Calculated properties

crystal	space group	case	theory	remark	highest zone-center phonon [cm-1]	measured
rubidium chromium sulfide (RbCrS2)	R3m, rhombohedral	biaxial ε∥ = -1%, (10-10) plane	SevenNet-l3i5 (machine-learned potential)	without LO-TO splitting	296	-
CdZn2HgSeTe3	Cm	+1% biaxial strain in the (001) plane	PET-OMAD-S+D3(BJ) (machine-learned potential)	without LO-TO splitting	200	-
Y2HfIn3	P4/mmm	-	PBEsol	without LO-TO splitting	165	-
hafnium zinc nitride (Hf2ZnN)	R-3m, rhombohedral	+2.4% biaxial strain in (0001), no Poisson relaxation	r2SCAN	without LO-TO splitting	494	-
C54 TiGe2	Fddd	-	PBEsol	without LO-TO splitting	317	-
alpha-GeTe	-	-	AM05	without LO-TO splitting	123	highest zone-centre phonon = 122 cm⁻¹ (rhombohedral, A1 mode, Raman)
Cs2HgFBr3	Immm	-	PET-MAD-S 1.6 (machine-learned potential)	without LO-TO splitting	225	-
Ta2Ni4Al3Ga3	I4/mmm	-	MACE-MPA-0 (machine-learned potential)	without LO-TO splitting	302	-
GeSbTe3	R-3, rhombohedral	-	PBEsol+D3(BJ)	doubtful: differences from other cells or methods may come from unequal k-meshes, smearings or other settings; without LO-TO splitting	296	-
hafnium vanadium phosphide (HfV3P2)	I4mm, tetragonal	-	PET-OMat-S (machine-learned potential)	without LO-TO splitting	411	-
cesium rubidium silver telluride (CsRbAg2Te2)	P-3m1, trigonal	with the lattice vectors of CsKAg2Te2	PBEsol	without LO-TO splitting	145	-
Ca3S2Se	P-3m1, trigonal	-	PBEsol	without LO-TO splitting	306	-